Simulation summary

The (110) facet of monoclinic Ga$_{2}$Ag$_{7}$Au$_{2}$ in C2/m (13.9 Å film) was studied in r2SCAN meta-GGA (remark: doubtful: it includes the strain energy of another functional's geometry), where its specific surface energy equals 0.8 J/m^2.

The (110) surface of Pd2Au2Ag3 in C2/m (7.3 Å film) was studied in EAM (force field), where its specific surface energy equals 1.4 J/m^2.

Within GGA-PBEsol, the (10$\bar{1}$0) facet of hexagonal Mn$_{6}$Ge$_{2}$P in P$\bar{6}$2m (16.4 Å film) is found to have a specific surface energy of 2.3 J/m^2.

Within HSE06 hybrid DFT, the (110) facet of orthorhombic Zr$_{2}$Ni$_{2}$Ge$_{3}$ in Cmcm (7.6 Å film) (remark: doubtful: it includes the strain energy of another functional's geometry) is found to have a specific surface energy of 1.9 J/m^2.

The (001) facet of orthorhombic AlIrMo in Imma (11.2 Å film) was studied in PET-OMat-S (machine-learned potential), where its specific surface energy equals 2.1 J/m^2.

Within HISS, the (010) facet of monoclinic Al$_{3}$Ag$_{4}$ in Cm (4.4 Å film) (remark: doubtful: it includes the strain energy of another functional's geometry) is found to have a specific surface energy of 1.0 J/m^2.

The (10-10) surface of SrMg2Ag2Sn2 in R-3m (6.8 Å film) was studied in SCAN+rVV10 (remark: doubtful: it includes the strain energy of another functional's geometry), where its specific surface energy equals 1.1 J/m^2.

The (110) facet of orthorhombic Bi$_{2}$In$_{2}$CuAg in F222 (7.2 Å film) was studied in BEEF-vdW (remark: doubtful: it includes the strain energy of another functional's geometry), where its specific surface energy equals 0.4 J/m^2.

Within N12, the (110) facet of monoclinic WSb$_{2}$S in C2/m (6.3 Å film) (remark: doubtful: it includes the strain energy of another functional's geometry) is found to have a specific surface energy of 0.9 J/m^2.

Within r2SCAN+SOC, the (100) surface of YAu in Cmcm (7.4 Å film) is found to have a specific surface energy of 1.3 J/m^2.

The (110) facet of tetragonal Zn$_{2}$RuSc$_{2}$ in I4/mmm (9.1 Å film) was studied in PET-MAD-S 1.6 (machine-learned potential), where its specific surface energy equals 1.5 J/m^2.

Within r2SCAN meta-GGA, the (110) facet of tetragonal Sc$_{4}$YMg in P4/mmm (9.4 Å film) is found to have a specific surface energy of 1.1 J/m^2.

The (11$\bar{2}$0) facet of trigonal Sn$_{2}$Zn$_{2}$CaSr in P3m1 (9.3 Å film) was studied in HSE06 hybrid DFT (remark: doubtful: it includes the strain energy of another functional's geometry), where its specific surface energy equals 0.8 J/m^2.

Within optPBE-vdW, the (001) facet of monoclinic Bi$_{2}$In$_{3}$La in C2/c (4.6 Å film) (remark: doubtful: it includes the strain energy of another functional's geometry) is found to have a specific surface energy of 0.5 J/m^2.

The (100) facet of tetragonal CuTiGeSi in P4/nmm (3.6 Å film) was studied in CHGNet 0.3.0 (machine-learned potential), where its specific surface energy equals 0.8 J/m^2.

Within DFT-LDA, the (110) facet of tetragonal TaCrC$_{2}$ in P4/mmm (8.6 Å film) (remark: doubtful: it includes the strain energy of another functional's geometry) is found to have a specific surface energy of 1.7 J/m^2.

Within r2SCAN meta-GGA, the (11$\bar{2}$0) facet of trigonal Al$_{2}$TaTi$_{3}$C$_{2}$ in P3m1 (7.6 Å film) is found to have a specific surface energy of 2.7 J/m^2.

The (010) facet of orthorhombic NiPdCo$_{4}$ in Amm2 (6.4 Å film) was studied in r2SCAN meta-GGA, where its specific surface energy equals 2.1 J/m^2.

Within PET-OMAD-S (machine-learned potential), the (110) surface of ZrNbRu2 in Fm-3m (4.5 Å film) is found to have a specific surface energy of 1.8 J/m^2.

The (11$\bar{2}$0) facet of rhombohedral AuCa$_{2}$O$_{2}$Br in R$\bar{3}$m (3.8 Å film) was studied in MACE-MPA-0 (machine-learned potential), where its specific surface energy equals 0.6 J/m^2.

The (100) facet of tetragonal Cu$_{8}$P in I4/mmm (15.1 Å film) was studied in TM (remark: doubtful: it includes the strain energy of another functional's geometry), where its specific surface energy equals 2.0 J/m^2.

Within MACE-MPA-0 (machine-learned potential), the (11$\bar{2}$0) facet of trigonal BiIn$_{2}$NiPd in P3m1 (6.7 Å film) is found to have a specific surface energy of 0.6 J/m^2.

The (10$\bar{1}$0) facet of hexagonal Sn$_{2}$Al$_{3}$RuY$_{3}$ in P$\bar{6}$2m (6.2 Å film) was studied in HSE03 (remark: doubtful: it includes the strain energy of another functional's geometry), where its specific surface energy equals 1.2 J/m^2.

Within GGA-PBEsol, the (10$\bar{1}$0) facet of alpha-UO$_{3}$ in P$\bar{3}$m1 (19.5 Å film) is found to have a specific surface energy of 0.7 J/m^2.